| compound | space group | system | functional | result |
|---|---|---|---|---|
| F6GaNiTl (11-20) surface | P312, trigonal | film 5.2 angstroms in thickness | HSE06 | ionization energy 7.70 eV |
| Al2AsP | P21/m, monoclinic | - | r²SCAN+D4 | hole effective mass (harmonic mean over directions) 0.210 m₀ |
| In2S4Te (1 0 0) surface | I4/m, tetragonal | film 10.9 angstroms in thickness | HISS+SOC | conduction band minimum below the vacuum level 4.36 eV |
| θ-alumina (1 0 0) surface | - | film 5.7 angstroms in thickness | PBEsol | ionization energy 7.03 eV |
| I2O4Pb3Te | Amm2, orthorhombic | - | PBEsol | average electron effective mass 0.36 m₀ |
| CeCu2LiP2 | - | (11-20) slab, ≈8 Å thick, Ce → Lu substitution at the outermost Ce sites | BEEF-vdW | mean density of states in a window of roughly ±0.2 eV centred on EF 0.369 states/eV per atom; spin polarisation near the Fermi level 81.10 %; maximum local spin moment 0.847 Bohr magnetons |
| Hf5S4Se4Te2 | Cm, monoclinic | antimony-on-selenium substitution (Sb_Se) (site 3 of 4), substitution level 1/8 | rVV10 | mean density of states in a window of roughly ±0.4 eV centred on EF 0.185 states/eV per atom |
| Cd3Mg2STe4 | Imm2, orthorhombic | - | HSE06 | calculated E_gap 1.79 eV |